Relaxed structures from a DFT study of interstitial N at the coherent twin boundary on (111) in Au (Fm-3m)

They can include metastable forms, forms that only their symmetry keeps from distorting, and reference structures, such as a clean host or a free molecule. Many lattices were held, and may come from another functional. Learned potentials proposed many of the starting structures, and made any amorphous part.

A periodic cell with the fault and a point defect at one site (168 Au and 1 N atoms), relaxed in r2SCAN:
169
Lattice="8.7537 -5.054 0 0 10.108 0 0 0 33.4169" pbc="T T T"
Au 4.376 -0.847 2.339
Au 7.294 -0.847 2.339
Au 0 1.68 2.339
Au 2.917 1.68 2.342
Au 5.834 1.68 2.339
Au 1.458 4.206 2.339
Au 4.376 4.206 2.339
Au 7.294 4.207 2.339
Au -0.001 6.734 2.34
Au 2.917 6.733 2.339
Au 5.835 6.734 2.34
Au 1.459 9.261 2.339
Au 5.834 -1.692 4.715
Au 8.752 -1.693 4.717
Au 1.458 0.834 4.717
Au 4.376 0.834 4.717
Au 7.293 0.835 4.715
Au 2.917 3.361 4.717
Au 5.836 3.361 4.717
Au 1.458 5.887 4.715
Au 4.376 5.887 4.715
Au 7.295 5.889 4.715
Au 0 8.416 4.715
Au 2.917 8.414 4.717
Au 7.293 -2.537 7.103
Au 2.917 -0.01 7.105
Au 5.833 -0.009 7.104
Au 8.753 -0.009 7.104
Au 1.458 2.518 7.105
Au 4.376 2.518 7.105
Au 7.295 2.517 7.103
Au 2.917 5.042 7.104
Au 5.835 5.045 7.104
Au 1.457 7.571 7.103
Au 4.377 7.571 7.103
Au 0.001 10.099 7.104
Au 5.84 -1.695 9.488
Au 8.75 -1.691 9.49
Au 1.46 0.836 9.494
Au 4.374 0.836 9.494
Au 7.297 0.831 9.49
Au 2.917 3.36 9.493
Au 5.838 3.363 9.49
Au 8.748 3.359 9.488
Au 1.459 5.893 9.489
Au 4.376 5.893 9.489
Au 7.291 5.885 9.49
Au 2.917 8.412 9.488
Au 4.391 -0.865 11.849
Au 1.443 9.243 11.849
Au 8.735 -3.379 11.855
Au 7.286 -0.844 11.881
Au 2.917 1.682 11.88
Au 5.853 1.675 11.855
Au 8.751 1.68 11.874
Au 1.451 4.228 11.852
Au 4.383 4.228 11.852
Au 7.302 4.21 11.881
Au 2.917 6.725 11.88
Au 5.837 6.734 11.874
Au 2.917 -0.131 14.165
Au 1.349 2.596 14.177
Au 4.485 2.596 14.177
Au 7.263 -2.516 14.276
Au 0.013 0.007 14.284
Au 5.822 0.007 14.284
Au 8.724 0.021 14.274
Au 7.325 2.538 14.276
Au 2.917 5.043 14.281
Au 5.864 5.075 14.274
Au 1.451 7.546 14.275
Au 4.383 7.546 14.275
N 2.917 1.668 15.496
Au 2.917 -1.663 16.678
Au 5.867 -1.707 16.691
Au 7.333 0.828 16.692
Au 8.721 3.347 16.691
Au 0.015 3.363 16.679
Au 5.82 3.363 16.679
Au 1.454 5.938 16.691
Au 4.38 5.938 16.691
Au 7.255 5.882 16.692
Au 1.333 0.777 16.79
Au 4.501 0.777 16.79
Au 2.917 3.51 16.777
Au 5.834 -3.365 19.094
Au 8.731 -3.36 19.114
Au 4.381 -0.858 19.113
Au 7.302 -0.843 19.085
Au 2.917 1.69 19.077
Au 5.857 1.694 19.114
Au 1.445 4.229 19.109
Au 4.389 4.229 19.109
Au 7.286 4.211 19.085
Au 0.001 6.743 19.094
Au 2.917 6.752 19.085
Au 1.453 9.25 19.113
Au 8.75 -5.048 21.475
Au 4.375 -2.524 21.477
Au 7.29 -2.516 21.477
Au 2.917 0.011 21.47
Au 5.838 0.006 21.475
Au 8.749 0.008 21.475
Au 1.46 2.533 21.469
Au 4.374 2.533 21.469
Au 7.298 2.538 21.477
Au 2.917 5.064 21.473
Au 5.839 5.062 21.475
Au 1.46 7.584 21.477
Au 7.293 -4.201 23.862
Au 2.917 -1.672 23.861
Au 5.835 -1.675 23.862
Au 1.458 0.853 23.859
Au 4.376 0.853 23.859
Au 7.295 0.853 23.862
Au 0.001 3.378 23.86
Au 2.917 3.379 23.859
Au 5.833 3.378 23.86
Au 1.458 5.906 23.861
Au 4.377 5.906 23.861
Au -0.001 8.432 23.862
Au 8.753 -5.046 26.248
Au 4.376 -2.517 26.25
Au 7.295 -2.519 26.249
Au 2.917 0.009 26.247
Au 5.835 0.008 26.248
Au 1.458 2.535 26.247
Au 4.376 2.535 26.247
Au 7.293 2.535 26.249
Au 0 5.062 26.25
Au 2.917 5.063 26.247
Au 5.834 5.062 26.25
Au 1.458 7.591 26.25
Au 5.835 -3.363 28.625
Au 1.458 -0.836 28.626
Au 4.376 -0.836 28.626
Au 7.294 -0.837 28.626
Au 0 1.691 28.626
Au 2.917 1.691 28.623
Au 5.834 1.691 28.626
Au 8.753 1.691 28.625
Au 1.459 4.217 28.626
Au 4.375 4.217 28.626
Au 7.294 4.217 28.626
Au 2.917 6.745 28.626
Au 7.294 -4.209 31.002
Au 2.917 -1.68 31.003
Au 5.835 -1.682 31.002
Au 1.459 0.846 31.002
Au 4.375 0.846 31.002
Au 7.294 0.845 31.002
Au 0 3.372 31.003
Au 2.917 3.371 31.002
Au 5.834 3.372 31.003
Au 8.753 3.372 31.002
Au 1.458 5.9 31.002
Au 4.376 5.9 31.002
Au 7.293 -2.528 33.38
Au 0 0 33.378
Au 2.917 0 33.38
Au 5.834 0 33.378
Au 8.753 -0.001 33.38
Au 1.459 2.526 33.38
Au 4.375 2.526 33.38
Au 7.294 2.526 33.38
Au 2.917 5.052 33.379
Au 5.835 5.053 33.38
Au 1.458 7.58 33.38
Au 4.376 7.58 33.38
